First-principles data

Q: What does PBEsol give for the Hf-Pd-Ru-Cu compound HfPdRuCu (P4/mmm, No. 123) (superlattice with a 2 + 2 repeat)?
A: The formation energy from the elements is -0.45 eV/atom.

Task: estimate the HSE06 result for rock salt yttrium(III) nitride.
Answer: formation energy from the elements -1.90 eV/atom
Experiment gives YN (Fm-3m) a formation enthalpy of -71.5 kcal/mol (fcc, 298 K).

Q: What does PET-MAD-S 1.6 (machine-learned potential) give for the Ti-V compound TiV₃ (P4/nmm, No. 129)?
A: The formation energy from the elements is 0.03 eV/atom.

Task: estimate the PET-OMat-S (machine-learned potential) result for ordered Hf₀.₅Ti₀.₅Nb₂ (Amm2, No. 38) (superlattice with a 1 + 1 repeat).
Answer: formation energy from the elements 0.06 eV/atom

Task: estimate the r²SCAN result for CrTi2HfC2N2 (Cm) (4 + 4 superlattice) (remark: doubtful: it includes the strain energy of another functional's geometry).
Answer: formation energy from the elements -1.23 eV/atom

Task: estimate the r²SCAN result for ordered Al₀.₅In₀.₅B₂ (Pmmm, No. 47) (superlattice with a 1 + 1 repeat).
Answer: formation energy from the elements 0.36 eV/atom

Q: What does RPA@r2SCAN give for NbCoSi (F-43m)?
A: The formation energy from the elements is -0.54 eV/atom.

Task: estimate the r²SCAN result for ordered LaZr₀.₅Ti₀.₅Si (P4̄m2, No. 115).
Answer: formation energy from the elements -0.63 eV/atom

Task: estimate the AM05 result for strontium nickel copper silicide (SrNiCuSi) (P6₃mc, No. 186) (remark: doubtful: it includes the strain energy of another functional's geometry).
Answer: formation energy from the elements -0.40 eV/atom

Q: What does r2SCAN+D3(BJ) give for the Ca-Cu-Sn compound CaCu₂Sn₂ (C2/m, No. 12)?
A: The formation energy from the elements is -0.35 eV/atom.

Task: estimate the HSE06 result for NaAgCd₂In₂S₆ (Pm, No. 6) (superlattice with a 1 + 1 repeat).
Answer: formation energy from the elements -0.74 eV/atom

Task: estimate the PET-MAD-S 1.6 (machine-learned potential) result for BSiGeAs (P4̄, No. 81) (superlattice with a 2 + 2 repeat).
Answer: formation energy from the elements -0.01 eV/atom

Task: estimate the PBEsol result for CaSb2O4 (C2/m).
Answer: formation energy from the elements -1.87 eV/atom

Task: estimate the RPA@r2SCAN result for chromium nickel boride (Cr₂NiB₂) (Immm, No. 71).
Answer: formation energy from the elements -0.35 eV/atom

Task: estimate the vdW-DF2 result for HfZrTi2Te8 (P2/m) (1 + 1 superlattice) (remark: doubtful: it includes the strain energy of another functional's geometry).
Answer: formation energy from the elements -0.70 eV/atom

Q: What does HSE06 give for LaPd₂SbAs (P4/nmm, No. 129)?
A: The formation energy from the elements is -1.14 eV/atom.